Formula  Case  Theory  Remark  Result
melt-quenched amorphous InGaZnO4 (quench rate 3 K/ps)  O atom (bonded to 1 In, 1 Ga and 1 Zn; 3.89 Å from the defect) at an O vacancy holding one H (charge +1; as H on metal; the missing O was bonded to 1 In, 1 Ga and 2 Zn; nearest metals Zn at 1.8 Å, In at 2.2 Å, Zn at 2.3 Å, Zn at 3.0 Å and Ga at 3.1 Å)  HSE06 on r2SCAN geometries  such values missed their lab check; a learned potential made the glass  ¹⁷O C_Q 5.25 MHz
free-standing HfO2 slab (parent phase: monoclinic P21/c, orientation: (110), cation layers: 6)  bare  one-shot HSE06 on r2SCAN+rVV10 orbitals and geometries  this method missed its lab check; the k-mesh can miss a band edge  IE from the bulk valence band edge (two-face mean) 6.91 eV
α-quartz SiO2(0001) with a geminal silanol density of 9.7 nm⁻²  C atom (in C8H26N4Sn; bonded to 3 H and N; one of 8 alike) of reacted Sn(NMe2)4 (turned into C8H26N4Sn (with H2 from the slab, on O)), coverage 0.70 per nm²  HSE06 ΔSCF on r2SCAN+rVV10 geometries  not checked against measurements; other products may be lower  C 1s core-level shift relative to C bonded to 3 H and N in gas-phase Sn(NMe2)4 0.68 eV
c-Si  O-Au pair (O_i–Au_Si), charge 0, spin 1/2, about Cs symmetry, nucleus: Si with 1 O at 1.62 Å, 2 Si at 2.33 Å and 1 Au at 2.42 Å, 3.99 Å from the atom with the most spin  DD-PBE0 on HSE06 geometries  the isotropic part lacks core polarization  ²⁹Si isotropic hyperfine coupling constant 10.3 MHz; ²⁹Si anisotropic HFCC A_aniso (A∥ = A_iso + 2A_aniso) 0.72 MHz
bare Ru(0001)  F atom (in F3S; bonded to S; F-S 1.63 Å; one of 2 alike) of reacted SF4 (split into F3S (on Ru) and F (on Ru)), coverage 0.99 per nm²  r2SCAN on r2SCAN+rVV10 geometries  other products may be lower  ground-state Bader charge of F -0.65 e; Bader charge of F with the core hole (hole charge included) 0.00 e; extra electrons in the adsorbate's Bader volumes with the core hole relative to the ground state (overestimate of charge transfer) 0.76; difference between the highest and lowest initial-state F 1s shifts of like atoms 0.15 eV